Relaxed structures from a DFT study of an N vacancy near the interface of pseudomorphic Al0.25Ga0.75N on GaN(0001)

They can include metastable forms and reference structures, such as a clean host or a free molecule. Learned potentials proposed many of the starting structures, and made any amorphous part.

A reaction's end (Al20Ga140HN159, charge +2), relaxed in r2SCAN:
320
Lattice="12.7344 0 0 0 11.0283 0 0 0 25.7721" pbc="T T T"
N 0.002 1.838 0.721
N 3.185 1.837 0.671
N 6.369 1.839 0.716
N 9.553 1.838 0.671
N 1.594 4.593 0.718
N 4.78 4.592 0.713
N 7.961 4.592 0.714
N 11.146 4.593 0.718
N 6.37 7.349 0.667
N 0.003 7.351 0.672
N 3.186 7.353 0.714
N 9.553 7.352 0.716
N 1.596 10.107 0.717
N 4.776 10.107 0.714
N 7.963 10.106 0.717
N 11.143 10.107 0.719
Ga 4.771 0.92 1.348
Ga 7.965 0.921 1.348
Ga 3.187 3.669 1.35
Ga 4.783 6.435 1.347
Ga 7.955 6.435 1.349
Ga 6.368 9.182 1.347
Ga 1.6 0.92 1.351
Ga 11.138 0.921 1.351
Ga 0.003 3.675 1.363
Ga 6.369 3.675 1.36
Ga 9.553 3.668 1.351
Ga 1.59 6.436 1.35
Ga 11.15 6.436 1.35
Ga 0.003 9.183 1.351
Ga 3.186 9.189 1.359
Ga 9.552 9.188 1.362
N 1.594 0.92 3.3
N 4.774 0.92 3.298
N 7.961 0.92 3.298
N 11.141 0.92 3.3
N 0.001 3.676 3.307
N 3.185 3.674 3.299
N 6.368 3.676 3.305
N 9.551 3.674 3.3
N 1.591 6.434 3.299
N 4.778 6.434 3.297
N 7.958 6.434 3.298
N 11.145 6.434 3.299
N 0.001 9.188 3.3
N 3.184 9.19 3.305
N 6.367 9.187 3.297
N 9.551 9.19 3.307
Ga 0.001 1.837 3.939
Ga 3.185 1.838 3.941
Ga 6.367 1.837 3.937
Ga 9.551 1.838 3.942
Ga 1.594 4.596 3.939
Ga 4.775 4.596 3.938
Ga 7.96 4.596 3.938
Ga 11.142 4.596 3.939
Ga 0.001 7.352 3.942
Ga 3.185 7.351 3.937
Ga 6.367 7.352 3.94
Ga 9.551 7.351 3.938
Ga 1.592 10.11 3.938
Ga 4.777 10.109 3.937
Ga 7.958 10.11 3.937
Ga 11.144 10.11 3.938
N -0.001 1.839 5.893
N 3.183 1.839 5.894
N 6.366 1.839 5.89
N 9.55 1.839 5.894
N 1.591 4.596 5.892
N 4.774 4.596 5.891
N 7.959 4.596 5.892
N 11.141 4.596 5.893
N -0.001 7.353 5.894
N 3.183 7.353 5.891
N 6.366 7.353 5.892
N 9.55 7.352 5.892
N 1.591 10.111 5.891
N 4.775 10.11 5.89
N 7.958 10.111 5.89
N 11.142 10.111 5.892
Ga 1.59 0.92 6.525
Ga 4.775 0.92 6.523
Ga 7.957 0.92 6.524
Ga 11.142 0.92 6.525
Ga -0.001 3.677 6.526
Ga 3.183 3.678 6.525
Ga 6.366 3.677 6.524
Ga 9.55 3.678 6.526
Ga 1.592 6.434 6.525
Ga 4.774 6.434 6.523
Ga 7.958 6.434 6.524
Ga 11.141 6.434 6.525
Ga -0.001 9.192 6.524
Ga 3.183 9.191 6.523
Ga 6.366 9.192 6.523
Ga 9.549 9.192 6.523
N 1.589 0.921 8.483
N 4.773 0.921 8.48
N 7.956 0.921 8.481
N 11.14 0.922 8.484
N 3.18 3.679 8.483
N 6.364 3.678 8.483
N 9.548 3.679 8.485
N 12.732 3.678 8.488
N 1.59 6.435 8.483
N 4.772 6.436 8.48
N 7.956 6.435 8.481
N 11.14 6.435 8.484
N 3.181 9.193 8.483
N 6.364 9.193 8.48
N 9.548 9.193 8.482
N 12.732 9.193 8.481
Ga 3.182 1.84 9.107
Ga 6.364 1.838 9.108
Ga 9.547 1.84 9.107
Ga 12.732 1.839 9.111
Ga 1.591 4.598 9.111
Ga 4.771 4.599 9.108
Ga 7.956 4.599 9.109
Ga 11.139 4.598 9.112
Ga 3.182 7.354 9.109
Ga 6.364 7.356 9.106
Ga 9.547 7.354 9.107
Ga 12.733 7.356 9.106
Ga 1.589 10.112 9.109
Ga 4.774 10.112 9.109
Ga 7.954 10.112 9.108
Ga 11.141 10.111 9.108
N 3.18 1.841 11.068
N 6.362 1.838 11.07
N 9.545 1.84 11.07
N 12.731 1.839 11.079
N 1.59 4.6 11.078
N 4.768 4.601 11.071
N 7.955 4.601 11.074
N 11.137 4.6 11.082
N 3.181 7.354 11.072
N 6.362 7.356 11.066
N 9.546 7.355 11.07
N 12.732 7.358 11.066
N 1.587 10.114 11.072
N 4.774 10.114 11.071
N 7.952 10.113 11.071
N 11.141 10.112 11.072
Ga 1.593 0.921 11.695
Ga 4.77 0.921 11.699
Ga 7.952 0.92 11.695
Ga 11.135 0.92 11.692
Ga 3.183 3.676 11.694
Ga 6.359 3.677 11.682
Ga 9.542 3.676 11.691
Ga 12.733 3.679 11.686
Ga 1.588 6.442 11.694
Ga 4.773 6.438 11.698
Ga 7.952 6.442 11.693
Ga 11.14 6.445 11.689
Ga 3.181 9.194 11.688
Ga 6.362 9.192 11.699
Ga 9.545 9.195 11.686
Ga 12.732 9.194 11.698
N 6.355 3.676 13.641
N 3.179 9.195 13.644
N 9.544 9.196 13.644
N 1.619 0.939 13.67
N 4.738 0.941 13.668
N 7.981 0.938 13.665
N 11.105 0.937 13.668
N 3.181 3.643 13.668
N 9.539 3.645 13.674
N 12.731 3.68 13.665
N 1.558 6.46 13.667
N 4.801 6.454 13.669
N 7.922 6.462 13.664
N 11.169 6.465 13.663
N 6.361 9.16 13.668
N 12.731 9.161 13.668
Al 9.54 1.831 14.245
Ga 12.729 1.823 14.244
Ga 1.605 4.611 14.242
Ga 7.934 4.609 14.242
Ga 11.128 4.617 14.223
Al 3.181 1.84 14.261
Ga 6.359 1.838 14.269
Ga 4.77 4.601 14.271
Al -0.001 7.362 14.258
Ga 3.184 7.361 14.272
Al 6.359 7.361 14.259
Ga 9.543 7.362 14.267
Ga 1.591 10.11 14.272
Ga 4.771 10.114 14.273
Ga 7.951 10.111 14.272
Ga 11.137 10.106 14.268
N 3.175 1.843 16.163
N 9.541 1.841 16.155
N 6.362 1.875 16.238
N 1.561 4.59 16.242
N 4.794 4.58 16.241
N 7.897 4.597 16.224
N 11.157 4.593 16.228
N 3.179 7.393 16.239
N 6.36 7.358 16.162
N 9.55 7.39 16.238
N 12.733 7.359 16.161
N 1.618 10.1 16.24
N 4.739 10.096 16.238
N 7.987 10.094 16.239
N 11.107 10.094 16.238
N 12.723 1.875 16.25
Al 12.73 3.689 16.607
Ga 9.501 3.693 16.691
Ga 1.602 0.923 16.834
Ga 4.764 0.922 16.835
Ga 7.95 0.918 16.834
Ga 11.12 0.91 16.823
Ga 3.183 3.666 16.833
Al 6.349 3.673 16.82
Ga 4.776 6.442 16.834
Ga 1.585 6.457 16.835
Ga 7.945 6.456 16.819
Ga 11.149 6.46 16.831
Ga 0 9.192 16.834
Al 3.181 9.196 16.833
Ga 6.359 9.19 16.834
Al 9.545 9.193 16.832
H 10.547 3.029 18.366
N 9.736 3.552 18.743
N 6.375 3.664 18.721
N 3.177 9.194 18.729
N 9.556 9.184 18.73
N 4.731 0.941 18.797
N 7.977 0.922 18.799
N 1.609 0.961 18.796
N 11.106 0.953 18.799
N 3.153 3.639 18.795
N 1.554 6.446 18.795
N 4.81 6.448 18.796
N 7.941 6.446 18.788
N 11.201 6.456 18.793
N 6.362 9.147 18.794
N 0.005 9.161 18.795
Al 3.18 1.839 19.414
Ga 6.354 1.826 19.417
Ga 1.588 4.609 19.431
Ga 4.763 4.598 19.411
Ga 7.844 4.654 19.437
Al 0.017 7.374 19.412
Ga 3.192 7.363 19.412
Al 6.36 7.359 19.405
Ga 9.562 7.358 19.418
Ga 1.6 10.104 19.415
Ga 4.767 10.105 19.41
Ga 7.954 10.083 19.414
Ga 11.143 10.086 19.416
Al 9.51 1.734 19.476
Ga 0.001 1.8 19.453
Ga 11.313 4.656 19.466
N 3.185 1.837 21.294
N 9.546 1.824 21.321
N 7.947 4.561 21.341
N 6.376 7.341 21.288
N 0.006 7.355 21.293
N 0 1.879 21.373
N 6.368 1.869 21.363
N 1.56 4.572 21.366
N 4.816 4.57 21.356
N 11.197 4.578 21.38
N 3.188 7.386 21.361
N 9.56 7.385 21.363
N 1.627 10.093 21.363
N 4.745 10.085 21.361
N 7.993 10.083 21.364
N 11.113 10.09 21.363
Ga 1.614 0.917 21.992
Ga 4.768 0.914 21.983
Ga 7.95 0.906 22.001
Ga 11.135 0.909 22.003
Al 0.015 3.673 22.006
Ga 3.196 3.66 21.986
Al 6.367 3.662 21.981
Ga 9.565 3.657 21.984
Ga 1.59 6.446 21.987
Ga 4.787 6.434 21.98
Ga 7.961 6.443 21.985
Ga 11.16 6.455 21.998
Ga 0.006 9.185 21.987
Al 3.188 9.188 21.979
Ga 6.367 9.175 21.981
Al 9.552 9.189 21.983
N 1.629 0.938 23.931
N 4.742 0.937 23.928
N 7.994 0.934 23.937
N 11.113 0.936 23.937
N 3.188 3.635 23.927
N 9.557 3.635 23.922
N 0.006 3.672 23.877
N 6.375 3.675 23.86
N 4.814 6.45 23.924
N 7.929 6.447 23.924
N 1.56 6.45 23.928
N 11.182 6.452 23.934
N 0.003 9.148 23.93
N 6.37 9.145 23.926
N 3.185 9.188 23.863
N 9.554 9.187 23.866
Ga 6.367 1.84 24.547
Ga 4.785 4.592 24.543
Ga 7.959 4.589 24.546
Al 6.37 7.349 24.549
Ga 3.189 7.356 24.544
Ga 9.553 7.356 24.548
Ga 1.6 10.103 24.547
Ga 4.774 10.103 24.543
Ga 7.964 10.1 24.548
Ga 0.005 1.839 24.555
Al 3.188 1.836 24.554
Al 9.552 1.835 24.555
Ga 1.595 4.593 24.551
Ga 11.152 4.591 24.551
Al 0.006 7.352 24.556
Ga 11.141 10.101 24.551
